Computed values

[hybrid DFT (HSE06)] MgNi (space group P4/mmm): atomic volume = 13.7 Å³ per atom
[PET-OMAD-S (machine-learned potential)] Ge3S2Se (space group Cmcm): atomic volume = 20.1 Å³ per atom
[DFT (r2SCAN)] MgZnSeTe (space group R3m) (remark: without LO-TO splitting): highest phonon wavenumber at q = 0 (without LO–TO splitting) = 270 cm^-1
[PET-OMat-S+D3(BJ) (machine-learned potential)] Al₂BAs₂Sb (space group Imm2): lowest zone-centre optic mode frequency (negative when imaginary) = 92.93 cm^-1, lattice thermal conductivity (κ_xx + κ_yy + κ_zz)/3 at 300 K = 58.20 W/m-K, isotropic average of the lattice thermal conductivity tensor at 300 K in the absence of isotopic disorder = 59.57 W/m-K
[MS0] V4In3 (space group P6/mmm) (remark: not the ground state; doubtful): near-Fermi-level density of states (DOS, window half-width ≈ 0.2 eV) = 0.966 states/eV per atom
[SevenNet-0 (machine-learned potential)] ZrSn₃O₈ (space group I4̄2m): heat of formation = -1.99 eV/atom
[hybrid DFT (HSE06)] CaCu₄In (space group F4̄3m) (remark: without LO-TO splitting): highest phonon wavenumber at q = 0 (without LO–TO splitting) = 233 cm^-1
[hybrid DFT (HSE06)] delta-Al₃Ni₂, +0.75% shear deformation between [0001] and [112̄0]: near-Fermi-level density of states (DOS, window half-width ≈ 0.2 eV) = 0.206 states/eV per atom, E_strained − E_unstrained = 0.235 meV atom⁻¹, shear stress = 0.758 GPa